First-principles data

Within r2SCAN, an In2 Ni6 Sb1 Sn1(11-20) slab in P-6m2 (4.1 Å thick film) is found to have an avg. NN distance rNN of 2.470 angstrom, a separation of the film's two opposite outermost atomic planes of 2.693 angstrom and a minimum distance between any two atoms of 2.401 angstrom.
Within mBEEF, Cu1 O3 V1 in Im-3 (remark: doubtful: it includes the strain energy of another functional's geometry) is found to have a formation energy of -1.80 eV atom⁻¹.
A neutral vacant C site (Va_C) (next to 4 Hf and 2 V) in C6 Hf4 Ta1 V1 in P1 (36-atom supercell, referenced to the pure elements) was studied in HSE06 (remark: doubtful: it includes the strain energy of another functional's geometry), where its formation energy E_f equals 0.02 eV.
Within vdW-DF-C09, a substitutional Cu impurity at the Pd site (CuPd) in a sheet of Pd1 Se4 Sn1 (1 of 6 replaced) (remark: doubtful) is found to have a cell spin magnetic moment of 0.005 μB and a largest local spin magnetic moment μ_spin of 0.001 μB.
In2 Nb1 Rh4 V3 in Amm2 was studied in PET-MAD-S 1.6 (machine-learned potential), where its polycrystalline transverse sound velocity equals 2.525 km s⁻¹ and its elastic-constant Debye temperature TD equals 340.1 K.
Within HSE06, a substitutional As impurity at the S site (AsS) (site 2 of 2) in Bi3 S6 Sc1 in R-3 (1 of 24 replaced) (remark: doubtful) is found to have a theoretical E_gap (HOMO-LUMO) of 0.991 eV.
Within LDA, neutral Y on the Al site (YAl) (site 2 of 2) in Al4 Sc1 Y5 in P4/mmm (40-atom supercell, referenced to the pure elements) (remark: doubtful: it includes the strain energy of another functional's geometry) is found to have a formation energy E_f of 0.95 eV.
a Ga2 Sn1 Te1(110) slab in I-42d (13.1 Å thick film) was studied in r2SCAN, where its E_surf equals 0.50 J/m^2.
a V2 W1(10-10) slab in P63/mmc (4.2 Å thick film) was studied in HSE12, where its theoretical VBM–CBM gap equals 0.00 eV.
an Ag1 In2 Sc3(10-10) slab in P-3m1 (4.3 Å thick film) was studied in PET-OMat-S (machine-learned potential), where its E_surf equals 1.10 J/m^2.
Within EV93, LiDySe2 in R-3m is found to have a magnetic moment of 1.25 μB per atom.
Within HSE06, Ir2 S1 Sb2 Te1 in P21 is found to have an avg. distance from Te to its 4 NNs of 2.635 angstrom and an avg. distance from S to its 4 NNs of 2.545 angstrom.
Within optB86b-vdW, a Ba1 N4 W1 Zr1(110) slab in P21/m (8.0 Å thick film) (remark: doubtful: the cells may differ in a second way, such as a distortion that only some of them made, so their differences needn't come from the stated change) is found to have a CBM depth below vacuum of 2.11 eV.
Within LDA, a Mg1 Mn1 Pt1 Rh1(110) slab in F-43m (8.6 Å thick film) is found to have a WF of 4.70 eV.
Within r2SCAN, an Al1 As3 Ga2(10-10) slab in P31m (6.0 Å thick film) is found to have a CBM depth below vacuum of 4.44 eV.
Within r2SCAN, a Ga5 P2 Sb3(100) slab in Imm2 (4.1 Å thick film) is found to have a CBM depth below vacuum of 3.72 eV.